Calculated properties

- tetragonal MnNb<sub>6</sub>O<sub>4</sub> (P4/mmm): DFT (r2SCAN) net spin moment 0.0 μB/atom
- rhombohedral Bi<sub>2</sub>IrO<sub>6</sub> (R3): DFT (r2SCAN) modulus of rigidity (G) 30 GPa, Young's modulus E 76 GPa
- Ca3Fe2B4C4P2 (Ccce): DFT (r2SCAN) calculated density 3.42 g/cm3, E<sub>coh</sub> per atom 5.72 eV/atom, Fermi-level density of states 0.036 per eV per atom
- PbMoO3 (Fd-3m): r²SCAN+U net spin moment 0.3 μB/atom
- tetragonal Cu<sub>2</sub>Zn<sub>2</sub>O<sub>3</sub> (I4<sub>1</sub>/amd): DFT (r2SCAN) net spin moment 0.0 μB/atom
- orthorhombic Mn<sub>3</sub>VO<sub>4</sub> (Cmmm): r²SCAN+U modulus of rigidity (G) 74 GPa, Young's modulus E 193 GPa
- L10 TiGa: DFT (r2SCAN) V/N 15 A^3/atom
- L12 FeNi<sub>3</sub> (221): DFT (r2SCAN) work function 4.5 eV